| crystal | space group | case | method | remark | result |
|---|---|---|---|---|---|
| C | Fd-3m | ordered alloy formed by replacing 1 out of every 16 C atoms with N, neutral C15N cell of symmetry R3m, in shear on (111) along [11-2], other stresses relaxed | DFT-r2SCAN | the cell distorts with no load, and only one orientation of that was followed | strain normal to the plane (at 9.6% shear strain) 0.3 % |
| pre-reaction adduct in the vapor-phase ligand substitution MoCl₄ + SiH₃N(CH₃)₂ → Mo(N(CH₃)₂)Cl₃ + SiH₃Cl | - | triplet | PBE0-D3(BJ)//ωB97X-D3(BJ) | not checked against measurements | enthalpy at 298 K relative to the separated reactants -82.5 kJ/mol |
| P63mc 4H-SiC with 2.78% P occupancy of the Si sublattice (1.3×10²¹ cm⁻³) | - | periodic array of neutral dopants, site beside 4 C (quasi-cubic), at the undoped r2SCAN lattice, site symmetry 3m, no spin-orbit coupling | HSE06 on r2SCAN geometries | this method missed its lab check; another form is close in energy, and other methods may prefer it | calculated change in the band gap on doping (between the host-like band edges) -0.041 eV |
| Cu_i in a-SiCN:H ([H] = 21 at.%) | - | charge 0, mean over cells | r2SCAN+rVV10 on r2SCAN geometries | not checked against measurements; the glass is a bond-switching model; charge or spin leaves the guest in some cells; the guest binds to a flaw of the glass in some cells; may be too low, as a lower state was found | barrier to migrate 10 Å from its lowest site 1.75 eV |
| AlN (wurtzite), Ca content 16.7% and Si content 16.7% of cation sites | - | stress-free, one quasi-random Al32Ca8Si8N48 cell | r2SCAN+rVV10 | not checked against measurements | lattice constant a 3.181 Å; lattice constant c 5.078 Å |
| a single Cu adatom on one layer of pseudomorphic W on Ru(0001) | - | - | DFT-PBEsol | the same calculation in r2SCAN+rVV10 missed its lab check on metal adatoms; the added element's arrangement is assumed | adsorption energy from the free atom (negative if bound) -4.085 eV |
| Ta(HF)NF₂ adsorbate on an ε-TaN(10-11) slab with N termination | - | - | rev-vdW-DF2 | some starts fell apart, so it may be short-lived | Ta-N bond length within the adsorbate 1.97 Å |
| In_6 cluster adsorbed on the α-cristobalite SiO₂(101) surface at a coverage of 4.9 single silanols/nm² | - | unreacted with the surface | rev-vdW-DF2 | the same calculation in r2SCAN+rVV10 missed its lab check; the flat form isn't level | energy of the heaped or upright form less the flat-lying form -0.15 eV |
| the gas-phase reaction GaMe2Cl + H2O → GaMeCl(OH) + CH4 | - | - | r2SCAN-D4//PBE0-D3(BJ) | not checked against measurements; the barrier from the reactants' complex may be much higher | activation enthalpy at 298 K (one step, from separated reactants) 39.7 kJ/mol |
| H-terminated AlN(000-1) | - | reaction Ga(C2H5)3(g) + H* → Ga(C2H5)2* + C2H6(g) (exchange with a surface group; the molecule's C atom bonds to the surface group's H atom, and the rest of the molecule stays on the surface) at a surface N atom, H on three top atoms in four, 1.00 nm² cell | r2SCAN+rVV10 | - | C-H distance at the transition state (a bond that the reaction forms) 1.33 Å; Ga-C distance at the transition state (a bond that the reaction breaks) 2.36 Å; N-H distance at the transition state (a bond that the reaction breaks) 1.45 Å; lower bound on the transition state's imaginary frequency 1195 cm-1 |
| Al-terminated NiAl(100) slab with one Ge atom substituted for Al in its uppermost atomic plane | - | - | RPBE on rescaled rev-vdW-DF2 geometries | the same calculation in rev-vdW-DF2 missed its lab check on pure metals; the clean slab may be magnetic | substitution energy (Ge taken from solid Ge, Al returned to solid Al) 0.07 eV |
| aqueous cleavage of the Si-Si bond of SiF-Si across the dimer of a nine-atom cage cut from Si(100) and capped with H (a cluster model of silicon) by F⁻ | - | 3 further explicit waters, etchant at 1 mol/L, associative path | ωB97M-V/C-PCM//B3LYP-D4 | this method missed its lab check; the change with temperature is unreliable | log10 of the Eyring rate per bond in s⁻¹ (80 °C, 1 mol/L of etchant) 5.4 |
| substitutional N at the O site in a-InGaZnO with In:Ga:Zn = 1:1:4 | - | at an O site originally bonded to Ga at 1.84 Å, Zn at 1.99 Å, In at 2.18 Å, Zn at 2.25 Å | DFT-r2SCAN | a learned potential made the glass; not checked against measurements, and a related check on crystals missed; the RPA puts such levels lower in energy; one site in one model | transition level below conduction band (+1/-1) 0.86 eV |
| gaseous Mo(EtCp)(CO)2⁺ | - | singlet, rearranged, cation of: dicarbonyl(ethylcyclopentadienyl)molybdenum | ωB97X-D3(BJ) | a ground state's spin is unsure | shortest Mo-C distance 1.982 Å |
| Mo(110) (clean surface) | - | tricarbonyl(trimethylenemethane)ruthenium adsorbed on a full inhibitor layer of aniline (bound by aniline → C6H6N* + ½ H2; 2.6 per nm²), less one molecule per cell,, 1.54 nm² cell, gas at 10 Pa | transition-state theory on r2SCAN+rVV10 | not checked against measurements; the adsorbed molecule has taken so much charge that it has all but reacted; with estimated vibrations | log10 of the equilibrium fractional coverage by the intact molecule, ignoring reactions (250 °C) 0.0 |
| hexagonal BN | - | substitutional beryllium on the boron site (Be_B), in the growth that favours it most, with chemical potentials relative to the elements of -1.41 eV for Be and -1.77 eV for B | r2SCAN+rVV10 with HSE06 band edges | not checked against measurements | formation energy with Fermi level at valence band top (charge -1) 4.25 eV; formation energy with Fermi level in mid gap 1.50 eV |